First-principles data

1. yttrium scandium nitride Y2ScN3 [P-3m1, no. 164]: CAM-B3LYP calculated largest E_g near the Fermi energy 3.779 eV, calculated highest occupied to lowest unoccupied eigenvalue gap 3.779 eV
2. palladium germanide Pd4Ge [Cmmm, no. 65], (100) slab, 4.0 Å film: r2SCAN (remark: doubtful) average DOS within approximately ±0.2 eV of the Fermi level 0.536 states/eV per atom
3. tantalum niobium carbide TaNbC2 [P-6m2, no. 187], neutral N interstitial, 32-atom cell, from the pure elements: GAM (remark: doubtful: it includes the strain energy of another functional's geometry) formation energy 2.02 eV
4. Cu2HgGeSe2Te2 [Fmm2], neutral Ge vacancy, 32-atom cell: r2SCAN average outward displacement of the defect's nearest neighbors -0.128 Å, maximum atomic displacement in the host lattice 0.444 Å
5. TiV2Cr [P4/mmm], neutral Cr-on-Ti antisite, 32-atom cell: HSE06 average DOS within approximately ±0.4 eV of the Fermi level 1.000 states/eV per atom
6. HfZrBi intermetallic [I4mm, no. 107], neutral Zr antisite on the Bi site, 27-atom cell: r2SCAN average outward displacement of the defect's nearest neighbors 0.031 Å, maximum atomic displacement in the host lattice 0.125 Å
7. Y4SiSeS2 [P2/m, no. 10], substitutional Hf impurity at the Y site (next to 3 S, 1 Se and 2 Si), 1 in 16: HSE06 substitution energy 1.68 eV
8. lanthanum scandium iron oxide La2ScFeO6 [P-1, no. 2], neutral Li interstitial, 30-atom cell, from the pure elements: HSE06 (remark: not the ground state; doubtful: it includes the strain energy of another functional's geometry) formation energy 1.53 eV
9. Sc3Cu2Al [P4/mmm], (101) surface, 6.1 Å film: HSE06 (remark: doubtful) average DOS within approximately ±0.2 eV of the Fermi level 0.573 states/eV per atom
10. hafnium selenide Hf2Se3 [P2_1/m, no. 11], neutral Se self-interstitial, 30-atom cell, Se-rich: PET-MAD-S 1.6+D3(BJ) (machine-learned potential) formation energy 1.87 eV
11. 4Hb-TaS2, substitutional Cd impurity at the Ta site (site 2 of 2), 1 in 12: optB88-vdW average DOS within approximately ±0.4 eV of the Fermi level 0.474 states/eV per atom
12. CoCuSn4 intermetallic [P4/mmm, no. 123], substitutional Mn impurity at the Cu site, 1 in 4: r2SCAN (remark: doubtful) substitution energy -0.09 eV